Crystal; Case; Method; Closest C(ads)–Ir(surf) contact [Å]; C–O bond length in the adsorbate [Å]
CO adsorbed on Ir(111) precovered with 5.8 CO per nm²; 1.03 nm² cell; rev-vdW-DF2; 1.85; 1.16